Calculated properties

Within r2SCAN, the 7 In atoms in amorphous In-Ga-Zn oxide (In:Ga:Zn = 1:3:6) (defect-free, quenched sample 5) (remark: not checked against measurements; a learned potential made the glass) is found to have an initial-state In 1s core-level shift (CLS) from the mean binding energy of all In sites, averaged over the 3 with 5 O nearest neighbours of -0.09 eV and an initial-state In 1s core-level shift (CLS) from the mean binding energy of all In sites, averaged over the 4 with 6 O nearest neighbours of 0.07 eV.